second transition state in the aqueous oxidation of the Ge-Ge bond of GeH(OH)2-GeH3 (a cluster model of germanium) by H2O2 with HCl, 3 further explicit waters, etchant at 1 mol/L, its parts already together, multistep oxidation; at this point: Ge-O forms, Ge-Ge breaks, O-O breaks and H transfer
functional: B3LYP-D4/C-PCM
Ge-Ge bond distance (bond to the leaving group): 2.600 Å
abs(ν_imag): 537 1/cm

monoclinic HfO2 (P21/c), Ba on Hf's site next to Ba on Hf's site, charge -1, spin 1/2, about C1 symmetry, nucleus: Hf with 8 O at 2.12 to 2.32 Å, 2.32 Å from the atom with the most spin
functional: DD-PBE0 on HSE06 geometries
remark: this charge is never the stable one; the isotropic part lacks core polarization
isotropic hyperfine coupling constant of ¹⁷⁷Hf: -15.2 MHz
dipolar ¹⁷⁷Hf hyperfine coupling constant T (A∥ = a_iso + 2T): -0.69 MHz

β-Si₃N₄(0001) surface with 6.0 NH₂ and 6.0 NH groups per nm², O atom (in a molecule with no bond to the surface; bonded to C; one of 6 alike) of intact adsorbed dicobalt hexacarbonyl tert-butylacetylene, coverage 0.67 per nm²
functional: HSE06 ΔSCF on r2SCAN+rVV10 geometries
remark: not checked against measurements; less sure, as electrons probably drifted into a level that the hole pulls down
core-level O 1s binding-energy shift (relative to O bonded to C in gaseous CCTBA): -0.98 eV

InF₃(01-12) surface, ligand transfer F* + SiHCl(CH3)2 → H* + SiFCl(CH3)2, which hands H to a top In atom (originally bonded to 6 F), 1.17 nm² cell
functional: RPBE//r2SCAN+rVV10
remark: not checked against measurements
E_ads of the reactant prior to reaction (more negative = stronger binding): 0.22 eV

TiSi₂ (Cmcm), solute W atoms, rich limits set by the pure elements or spontaneous vacancies, ignoring other compounds
functional: PBEsol on r2SCAN geometries
remark: not checked against measurements
Q_int (equilibrium, Ti-rich, from the most stable site): 5.67 eV
Q_int (equilibrium, Si-rich, from the most stable site): 6.84 eV

Al(CH₃)I₂* → Al(CH₃)I* + I* on Al/Cu-terminated θ-CuAl₂(101)
functional: RPBE//rev-vdW-DF2
remark: this method puts whole depositions too far uphill
reaction energy relative to isolated adsorbed species, without coadsorbate interactions: -0.19 eV

reaction Ru(MeCp)2* → Ru(MeCp)* + (MeCp)* on Ru(0001) precovered with 7.5 O per nm², 1.59 nm² cell
functional: harmonic transition-state theory on r2SCAN+rVV10//rev-vdW-DF2
remark: the same calculation in rev-vdW-DF2 missed its lab check on clean surfaces' barriers; DFT didn't follow the whole path; may be too fast, as any rise to the separated fragments isn't counted
200 °C forward rate constant, log10(k/s⁻¹): -7.7
300 °C forward rate constant, log10(k/s⁻¹): -4.0
400 °C forward rate constant, log10(k/s⁻¹): -1.5
log10 γ (reaction probability per gas-phase collision with the surface, no blocking by the layer, 300 °C): -7.2

NiSi (Pnma), K diffusion by exchange with a vacancy, on Si's site, paired with a vacancy of Si, axes b < a < c
functional: optB86b-vdW on r2SCAN geometries
remark: not checked against measurements; the host rearranges differently round the pair and the lone vacancy
impurity–vacancy binding energy (positive if attractive): 0.75 eV

reaction Ru(chd)(CO)3* → Ru(cyclo[CH2CHCHCHCHCH])(CO)3* + H* on Al-terminated RuAl(100) precovered with 1.2 chd per nm², 1.61 nm² cell, chd: 1,3-cyclohexadiene
functional: harmonic transition-state theory on RPBE//rev-vdW-DF2
remark: may be too fast, as any rise to the separated fragments isn't counted; the reactant is unbound in this method, so this means little
200 °C forward rate constant, log10(k/s⁻¹): 1.3
300 °C forward rate constant, log10(k/s⁻¹): 3.5
400 °C forward rate constant, log10(k/s⁻¹): 5.1

isolated Ni adatom at the B-type step (triangular microfacet) on Al(111)
functional: RPBE
remark: the adatom is metastable, as it's lower once it enters or rearranges the surface
adsorption energy difference between the foot of the step and the terrace (step minus terrace, negative if the step is favored): -0.888 eV

single Mo atom on freestanding pristine monolayer 1T-PtSe₂
functional: RPBE on r2SCAN+rVV10 geometries
remark: the same calculation in r2SCAN+rVV10 missed its lab check; may not be converged; at its deepest site the atom has taken the place of one Pt, which it pushed off
binding strength at the deepest site, measured from the isolated atom (positive if bound): 3.60 eV

amorphous 1:3:2 indium-gallium-zinc oxide, Ga atom (bonded to 4 O; 2.88 Å from the defect) at an O vacancy with one H 2.5 Å away (charge -1; as H on metal; the missing O was bonded to 2 In, 1 Ga and 1 Zn; the metals nearest to the vacant site are In at 1.8 Å, In at 1.9 Å, Ga at 2.3 Å, Zn at 2.5 Å and Zn at 3.7 Å)
functional: LAK on r2SCAN geometries
remark: such values missed their lab check; a learned potential made the glass; metals trap two of the electrons, and in HSE06 such forms are almost never as stable as charge +1
⁷¹Ga quadrupolar coupling constant C_Q: 11.1 MHz

deposition of MoSi₂(s) from MoBr₄(g) and 4 SiH₂I₂(g), releasing 2 SiBr₂(g) and 8 HI(g)
functional: RPBE//rev-vdW-DF2
remark: this method missed its lab check, putting depositions too far uphill
ΔE_el for the reaction: 4.28 eV
ΔG_rxn (200 °C, each gas at 1 bar): 0.95 eV
ΔG_rxn (300 °C, each gas at 1 bar): 0.35 eV
ΔG_rxn (400 °C, each gas at 1 bar): -0.26 eV

HfO₂:Sn (Pca2₁, Sn on 6.25% of cation sites), (111) film at 0% biaxial strain, one quasi-random Hf30Sn2O64 cell, uniform polarization reversal with the polar and spacer layers swapping roles
functional: DFT-LDA
remark: not checked against measurements
ferroelectric switching barrier: 100.2 meV per formula unit
energy difference between the reversed and initial states at fixed dopant positions: 0.0 meV per formula unit
spontaneous polarization P_s (half the switched charge along c): 55.7 μC/cm2

reaction Si2Cl6* → SiCl2SiCl3* + Cl* on Si-terminated PtSi(011) (axes b < a < c) precovered with 3.8 PF3 per nm², 1.58 nm² cell
functional: rev-vdW-DF2
remark: this method missed its lab check on clean surfaces' barriers; the layer has a lower arrangement that the search missed; the surface itself rearranges; DFT didn't follow the whole path; it binds differently on the clean surface
transition-state destabilisation relative to the clean surface, both energies referenced to the gas (positive = less stable): 0.47 eV

amorphous GeSe2, reaction Se-Se + H2S → Se-SH + H-Se of one molecule with one Se-Se bond, lowest found in a search over such bonds
functional: rev-vdW-DF2 on r2SCAN+rVV10 geometries
remark: the same calculation in r2SCAN+rVV10 missed its lab check on reaction energies; a learned potential made the glass
net reaction energy E_rxn (reference: molecule in vacuum and empty glass matrix, negative values favorable): -0.04 eV